Simulation summary

MgSb2Te4 (space group R-3m, No. 166) was studied in r²SCAN+rVV10 shifted to the HSE06 gap, where its index of refraction at 589 nm for light polarized perpendicular to the c-axis equals 5.32 and its real part of the refractive index for E ∥ c at 589 nm equals 6.23.
Within r²SCAN+U shifted to the HSE06 gap, KMnF4 (space group P21/c, No. 14) is found to have a b-axis refractive index at 589 nm of 1.55, a n (λ = 589 nm, E at 36° to c) of 1.55 and a refractive index at 589 nm for light polarized at 36° to a of 1.58.
MnVSb2O8 (space group Cmmm, No. 65) was studied in r²SCAN+U shifted to the HSE06 gap, where its na(589 nm) equals 2.12, its b-axis refractive index at 589 nm equals 2.03 and its real part of the refractive index for E ∥ c at 589 nm equals 2.23.
C10H24AlN3 (space group P-1) was studied in r²SCAN+rVV10 shifted to the HSE06 gap, where its index of refraction at 28° to the b-axis for a wavelength of 589 nm equals 1.63, its n (λ = 589 nm, E at 47° to c) equals 1.64 and its refractive index at 589 nm in another direction 47° from the c axis equals 1.64.
Within r²SCAN+rVV10 shifted to the HSE06 gap, BaCuCl3 (space group P21/c, No. 14) is found to have a refractive index at 589 nm for light polarized at 8° to a of 1.84, a refractive index (589 nm, nearly ⊥ ab plane) of 1.86 and a b-axis refractive index at 589 nm of 1.87.
Within r²SCAN shifted to the HSE06 gap, K3MoN3 (space group Cmcm, No. 63) is found to have a na(589 nm) of 2.40, a b-axis refractive index at 589 nm of 2.31 and a real part of the refractive index for E ∥ c at 589 nm of 2.95.
Within r²SCAN+U shifted to the HSE06 gap, Zn2FeNpO6 (space group P-1) is found to have an index of refraction at 25° to the b-axis for a wavelength of 589 nm of 2.22, a refractive index at 589 nm for light polarized at 50° to a of 2.27 and a n (λ = 589 nm, E at 30° to c) of 2.36.
Within r²SCAN shifted to the HSE06 gap, Li2Sb(CO3)(PO4) (space group P21/m) is found to have a refractive index at 589 nm for light polarized at 23° to a of 1.69, a b-axis refractive index at 589 nm of 1.71 and a n (λ = 589 nm, E at 29° to c) of 1.76.
Sr2Cd(BO3)2 (space group C2/m, No. 12) was studied in r²SCAN shifted to the HSE06 gap, where its n (λ = 589 nm, E at 4° to c) equals 1.74, its b-axis refractive index at 589 nm equals 1.78 and its n(589 nm) nearly ⊥ bc equals 1.79.
Sr2LaPaP4 (space group P2/m, No. 10) was studied in r²SCAN+rVV10 shifted to the HSE06 gap, where its real part of the refractive index for E ∥ c at 589 nm equals 3.17, its b-axis refractive index at 589 nm equals 3.52 and its n(589 nm) for E ⊥ bc equals 3.93.
Within r²SCAN shifted to the HSE06 gap, RaLa2FeS5 (space group I4/mcm) is found to have an index of refraction at 589 nm for light polarized perpendicular to the c-axis of 2.57 and a real part of the refractive index for E ∥ c at 589 nm of 0.57.
C13H10N2O4 (space group P21, No. 4) was studied in r²SCAN+rVV10 shifted to the HSE06 gap, where its n (λ = 589 nm, E at 21° to c) equals 1.80, its b-axis refractive index at 589 nm equals 1.85 and its refractive index at 589 nm for light polarized at 23° to a equals 1.93.
NaLiSiF6 (space group P312, No. 149) was studied in r²SCAN shifted to the HSE06 gap, where its index of refraction at 589 nm for light polarized perpendicular to the c-axis equals 1.35 and its real part of the refractive index for E ∥ c at 589 nm equals 1.34.
Within r²SCAN shifted to the HSE06 gap, Cs2Al2O(AsO4)2 (space group P-1, No. 2) is found to have a refractive index at 589 nm for light polarized at 21° to a of 1.60, an index of refraction at 42° to the b-axis for a wavelength of 589 nm of 1.61 and a n (λ = 589 nm, E at 46° to c) of 1.63.
Dy3CoAlS7 (space group P63, No. 173) was studied in r²SCAN shifted to the HSE06 gap, where its index of refraction at 589 nm for light polarized perpendicular to the c-axis equals 2.61 and its real part of the refractive index for E ∥ c at 589 nm equals 3.35.
Within r²SCAN+rVV10 shifted to the HSE06 gap, CsDySnI6 (space group P312, No. 149) is found to have an index of refraction at 589 nm for light polarized perpendicular to the c-axis of 2.22 and a real part of the refractive index for E ∥ c at 589 nm of 2.13.